Simulation summary

| formula | system | theory | remark | result |
|---|---|---|---|---|
| a-Si3N4 surface bearing 4.3 NH2 groups and 4.3 NH groups per nm² | reaction N-H* + hexyne → N-(hexyne·H)* (hexyne = 3-hexyne), 1.16 nm² cell | rev-vdW-DF2//r²SCAN+rVV10 | not checked against measurements; its edge-sharing tetrahedra may be unusually reactive; one patch of a glass that a learned potential made; the slab has a lower form | reaction energy (from the separated reactants to the adsorbed products) -1.48 eV |
| surface step CHCHC* + O* → CCHC* + OH* on the (0001) face of ruthenium | - | optB88-vdW//rev-vdW-DF2 | not checked against measurements | reaction energy (each species adsorbed separately) 0.87 eV |
| bond scission in adsorbed SiF3I yielding SiF2I* + F* on the Si/Ti-terminated (131) plane of the C54 polymorph of TiSi2 (Miller indices for a < b < c) | - | rev-vdW-DF2 | not checked against measurements | reaction energy (each species adsorbed separately) -1.93 eV |
| ligand dissociation Ti(N(CH3)2)* → Ti* + N(CH3)2* on the mixed N/Ti-terminated (100) face of TiN | - | optB88-vdW//rev-vdW-DF2 | this method puts whole depositions too far uphill | reaction energy (each species adsorbed separately) 1.16 eV |